Crystal; Space group; System; Functional; Remark; Ionization energy [eV]; expt.
SrCaPBr; P4/mmm; (110) surface, 12.3 Å film; PBEsol; -; 3.3; -
Ga2TeSe; -; sheet; HSE06@PBE; doubtful; 5.4; -
hexagonal gallium telluride; P6₃/mmc; two-dimensional structure, N = 2 layers; PBE+D3(BJ); -; 4.9; GaTe (C2/m): ionisation energy 4.95 eV
zircon-type yttrium arsenate(110) slab; -; 5.0 Å slab; r2SCAN; -; 7.9; -